{"compound": "triclinic HfNbTaTiC₄", "space_group": "P1̄, no. 2", "method": "DFT-r2SCAN", "density of states within about 0.4 eV of the Fermi level [states/eV per atom]": 0.277, "energy of mixing from HfNbTi2C4 and HfNbTa2C4 in the C2/m structure [meV/atom]": -17.18}